[HSE06] diamond cubic Si (Fd-3m), Pt on Si's site next to interstitial Li, charge 0, spin 1/2, about C1 symmetry, nucleus: Pt with 4 Si at 2.34 to 2.36 Å and 1 Li at 2.50 Å, part of the defect and with the most spin (remark: transition-metal guests' couplings missed their lab check; the ground state is unsure; much of the isotropic part may be the PAW potential's error; the orbital term is left out, and may be large): A_iso(¹⁹⁵Pt) = -334 MHz
[r2SCAN+rVV10] H-terminated 4H-SiC(0001) (one H per surface Si atom), etch step (*C)Si(OH)3 + H2O(g) + H2O(g) → *CH + H2O(g) + Si(OH)4(g) (H2O breaking the last Si-C back bond, with a second H2O as the proton's relay; once the site has reacted with 2 H2O), 0.98 nm² cell (remark: may include the relief of strain in an etched pit; on the hexagonally stacked one of this polytype's two terraces; other bonds change too): ZPVE term in ΔEr (sep. reactants → sep. products) = 0.05 eV
[r2SCAN] amorphous In-Zn oxide (In:Zn = 1:2), In atom (bonded to 5 O and 1 H; to 5 O without the defect; 2.04 Å from the defect) at interstitial H (charge -1; as H on metal; nearest metals In at 1.9 Å, In at 2.0 Å, Zn at 2.8 Å, In at 2.9 Å and Zn at 3.1 Å) (remark: such values missed their lab check, which had only other elements; a learned potential made the glass; usually not the lowest form at this charge): ¹¹⁵In nuclear quadrupole coupling constant (C_Q) = 162 MHz, quadrupolar asymmetry = 0.80
[RPBE//rev-vdW-DF2] the reaction (CH3)3CNH2* → CH3C(CH2)(CH3)NH2* + H* on Rh(111) precovered with 1.9 (Cp) per nm², 1.57 nm² cell (remark: the reactant is unbound in this method, so this means little): activation energy from the adsorbed reactant = 1.09 eV
[r2SCAN+rVV10//rev-vdW-DF2] reaction Co(iPr-amd)2(g) + 9/5 SiH(CH3)3(g) → Co(s) + 9/5 Si(CH3)3(N(C(CH3)(NCH(CH3)2))(CH(CH3)2))(g) + 2/5 HCN(g) + 6/5 CH4(g), iPr-amd: N,N'-diisopropylacetamidinate (remark: this method missed its lab check, putting depositions too far uphill): E_elec(products) − E_elec(reactants) = -1.65 eV, thermodynamic driving force as ΔG of reaction at 200 °C, each gas at 1 bar = -1.91 eV, thermodynamic driving force as ΔG of reaction at 300 °C, each gas at 1 bar = -1.98 eV, thermodynamic driving force as ΔG of reaction at 400 °C, each gas at 1 bar = -2.05 eV
[PBE0-D3(BJ) on r2SCAN+rVV10 geometries] amorphous SiBCN with 8% H (modelled as Si28B24N54C8H10), reaction B-N + HBr → B-Br + H-N of one molecule with one B-N bond, at one 1.43 Å bond picked as typical, with the attacked B bonded to 2 N and 1 C, and the leaving N to 2 B and 1 Si at angles of 107° and 120° to the bond (remark: the glass is a bond-switching model; this glass's gap and easiest reactions may be those of defects; the attacked bond doesn't fully break): computed Γ-point band gap of the product supercell = 3.88 eV
[HSE06 at r2SCAN's lattice] GaAs, N–Te defect pair (NAs–TeAs), charge +1, Cs symmetry, local vibrational mode: the 2nd highest of 3: vibrational wavenumber in the harmonic approximation using a cell with 64 sites and a single k point = 455 cm^-1
[PBEsol on r2SCAN geometries] HfC (Fm-3m, cubic), Ge in an interstitial position (Geᵢ) (remark: not checked against measurements; it pushes an atom of C off its site): E_sol(Ge) vs. bulk Ge = 6.35 eV
[RPBE ΔSCF on r2SCAN+rVV10 geometries] clean TiN(100), surface Ti atom (bonded to H and 5 N; 0.1 Å below the adsorbate-free surface's top heavy atom) beside intact adsorbed AlHMe2, coverage 0.86 per nm² (remark: its lab check passed, but had no case like this): Ti 2p3/2 binding energy shift relative to the substrate peak = -0.01 eV
[finite-field PBEsol] NH₂/NH-terminated β-Si₃N₄(0001) (6.0 NH₂ nm⁻², 6.0 NH nm⁻²), those unreacted N-H bonds that were held in place (22 per cell) around the step N-H* + SiMe3Cl → N-SiMe2Cl* + CH4, 1.5 nm² cell (remark: not checked against measurements; the product may have lower forms; each bond is taken as a local mode): combined infrared band strength of their stretches following the step, for polarisation normal to the surface = 198 km/mol
[PBEsol] diffusion of phosphorus atoms along the Σ9 coincidence-site-lattice symmetric tilt boundary (221)[1-10] in fcc iridium (remark: the same calculation in r2SCAN missed its lab check): Q = E_f + Em along [1-10] (E_f = 0 if no defect must form) = 0.86 eV, Q = E_f + Em along [11-4] (E_f = 0 if no defect must form) = 3.20 eV, activation energy difference relative to bulk diffusion, along the easiest direction = -1.73 eV, activation enthalpy of s·δ·Dgb relative to volume diffusion, lowest-energy direction = -3.74 eV
[HSE06] corundum (Al₂O₃), Hf–N defect pair (HfAl–NO), charge -1, spin 1/2, about C1 symmetry, nucleus: Al with 6 O at 1.81 to 1.99 Å, 3.58 Å from the atom with the most spin (remark: the isotropic part lacks core polarization): principal ²⁷Al hyperfine coupling of smallest magnitude = 17.8 MHz, aluminum-27 A-tensor principal value ranked second by magnitude = 18.1 MHz, largest-magnitude principal value of the ²⁷Al hyperfine tensor = 20.3 MHz